DFT results

We ran DFT-r2SCAN on KNaHOCl in Pm and found that its average distance from K to its 4 nearest neighbors is 2.741 angstrom and its average distance from Na to its 4 nearest neighbors is 2.472 angstrom.
When RbKPb2S3 in Cm is calculated with DFT-r2SCAN, the average distance from K to its 4 nearest neighbors is 3.085 angstrom and the average distance from Rb to its 4 nearest neighbors is 3.224 angstrom.